Computed values

Q: What does HSE06 (relaxed in HSE06) + transition-state theory with r2SCAN prefactors give for amorphous indium tungsten oxide (In:W = 5:1 in atomic ratio) with interstitial hydrogen (165-atom sample no. 5) (remark: a learned potential made the glass; the activation energy is too high, to judge by measurements on In-Ga-Zn oxides)?
A: The lg(D / cm² s⁻¹) at 100 °C, Fermi level at E$_{C}$, with trapping at charge -1 is -15.1, the lg(D / cm² s⁻¹) at 200 °C, Fermi level at E$_{C}$, with trapping at charge -1 is -12.3, the lg(D / cm² s⁻¹) at 300 °C, Fermi level at E$_{C}$, with trapping at charge -1 is -10.4 and the lg(D / cm² s⁻¹) at 400 °C, Fermi level at E$_{C}$, with trapping at charge -1 is -9.1.

Q: What does r2SCAN + transition-state theory give for interstitial H in amorphous In-Si-Zn oxide (In:Si:Zn = 3:1:2) (145-atom sample no. 4) (remark: a learned potential made the glass; the activation energy is too high, to judge by measurements on In-Ga-Zn oxides)?
A: The log₁₀(D / cm² s⁻¹) in charge state +1 at 100 °C is -17.1, the log₁₀(D / cm² s⁻¹) in charge state +1 at 200 °C is -13.8, the log₁₀(D / cm² s⁻¹) in charge state +1 at 300 °C is -11.6 and the log₁₀(D / cm² s⁻¹) in charge state +1 at 400 °C is -10.1.

Task: estimate the HISS + transition-state theory with r2SCAN prefactors result for O-site vacancy in a low-density amorphous InGaZnO$_{4}$ model (4.75 g/cm³) (168-atom sample no. 8) (remark: a learned potential made the glass; not checked against measurements; corrected for the glass's own relaxation; a lower path may be missing).
Answer: log₁₀(D / cm² s⁻¹) in charge state +2 at 100 °C -23.6, log₁₀(D / cm² s⁻¹) in charge state +2 at 200 °C -19.2, log₁₀(D / cm² s⁻¹) in charge state +2 at 300 °C -16.3 and log₁₀(D / cm² s⁻¹) in charge state +2 at 400 °C -14.3

Q: What does r2SCAN + transition-state theory give for H_i in a-In-Ga-Zn-O (In:Ga:Zn = 3:1:2) (168-atom sample no. 5) (remark: a learned potential made the glass; the activation energy is too high, to judge by measurements)?
A: The log₁₀(D / cm² s⁻¹) in charge state +1 at 100 °C is -16.2.